- HgGa4As4Se in R3m, #160: r²SCAN and r²SCAN+rVV10 highest polar longitudinal frequency 283 cm-1
- BaAu2GeSe2S2 in C2, #5: r²SCAN+rVV10 and r²SCAN largest shear thickness coupling k2 1.9 %, largest clamped film e31f 0.37 C/m², largest harvesting figure 1.1 GPa
- NaErO2 in C2/c: DFT (r2SCAN) vibrational free energy (50 K) 53 meV/atom, vibrational free energy (100 K) 51 meV/atom, vibrational free energy (200 K) 40 meV/atom, vibrational free energy (298 K) 20 meV/atom, vibrational free energy (600 K) -78 meV/atom, vibrational free energy (1000 K) -266 meV/atom
- YS2 in C2/m, #12: DFT (r2SCAN) rms displacement along one axis at 0 K (Y) 0.040 Å, rms displacement along one axis at 0 K (S) 0.051 Å
- Cu2OCl2 in Fddd, #70: DFT (r2SCAN) highest phonon frequency 577 cm-1, highest longitudinal phonon frequency at gamma 577 cm-1, mean phonon frequency 237 cm-1, Debye temperature of the mean phonon frequency 455 K, widest phonon gap 57 cm-1, zero point energy 44.1 meV/atom
- HgCdTe2 in I-42d, #122, hole carriers: HSE06 with spin–orbit coupling Seebeck coefficient at 600 K (doping 1e+18 per cm³) 507 μV/K, Seebeck coefficient at 600 K (doping 1e+19 per cm³) 340 μV/K, Seebeck coefficient at 600 K (doping 1e+20 per cm³) 160 μV/K, Seebeck coefficient at 600 K (doping 1e+21 per cm³) 55 μV/K
- Ni4TiGeO8 in F-43m, #216: r²SCAN+U and HSE06 highest polar longitudinal frequency 784 cm-1
- Yb in Fm-3m, #225: DFT (r2SCAN) energy of formation 0.00 eV/atom